{"compound": "SiO2/4H-SiC stack with (0001) and (000-1) interfaces (model 4)", "system": "C atom (bonded to 1 C at 1.53 Å and 3 Si at 1.98 to 1.99 Å; 1.6 Å from the defect's centre; 3.2 Å into the 4H-SiC from the interface at the C face (000-1) of 4H-SiC) at a Si vacancy (charge +2; 3.9 Å into the 4H-SiC from the interface at the C face (000-1) of 4H-SiC) in a stack", "method": "DFT-HSE06", "remark": "one small model of the interface; atoms move off their sites", "ground-state intrinsic atomic orbital (IAO) charge on the carbon atom [e]": -0.73}